DFT results

[ensemble Monte Carlo (on r2SCAN's valleys corrected by HSE06, with an input set by hand)] ordered In0.5Al0.5P (P-4m2), bands: hse06, direction: fastest, kelvin: 300, field: 100, length: 50, mass: 0.22 (remark: with an input chosen by hand): electron mobility parallel to the electric field (Monte Carlo) = 560 cm² V⁻¹ s⁻¹
[ensemble Monte Carlo (on r2SCAN's valleys corrected by HSE06)] Ga3AsP2 (P63mc), bands: hse06, direction: fastest, kelvin: 300, field: 100, length: 50: electron mobility parallel to the electric field (Monte Carlo) = 330 cm² V⁻¹ s⁻¹
[ensemble Monte Carlo (on r2SCAN's valleys corrected by HSE06)] LiAgAl2Te4 (I-4), bands: hse06, direction: fastest, kelvin: 300, field: 100, length: 50: electron mobility parallel to the electric field (Monte Carlo) = 670 cm² V⁻¹ s⁻¹
[ensemble Monte Carlo (on r2SCAN's valleys corrected by HSE06)] LiBeP (R3m), bands: hse06, direction: fastest, kelvin: 300, field: 100, length: 50: electron mobility parallel to the electric field (Monte Carlo) = 330 cm² V⁻¹ s⁻¹
[ensemble Monte Carlo (on r2SCAN's valleys corrected by HSE06)] In5Al4P9 (I-4m2), bands: hse06, direction: fastest, kelvin: 300, field: 100, length: 50: electron mobility parallel to the electric field (Monte Carlo) = 270 cm² V⁻¹ s⁻¹
[ensemble Monte Carlo (on r2SCAN's valleys corrected by HSE06)] Li2MgSe2 (R3m), bands: hse06, direction: fastest, kelvin: 300, field: 100, length: 50: electron mobility parallel to the electric field (Monte Carlo) = 240 cm² V⁻¹ s⁻¹
[ensemble Monte Carlo (on r2SCAN's valleys corrected by HSE06)] LiInSeS (F-43m), bands: hse06, direction: fastest, kelvin: 300, field: 100, length: 50: electron mobility parallel to the electric field (Monte Carlo) = 84 cm² V⁻¹ s⁻¹
[ensemble Monte Carlo (on r2SCAN's valleys corrected by HSE06)] AgBe2AlTe4 (I-4), bands: hse06, direction: fastest, kelvin: 300, field: 100, length: 50: electron mobility parallel to the electric field (Monte Carlo) = 470 cm² V⁻¹ s⁻¹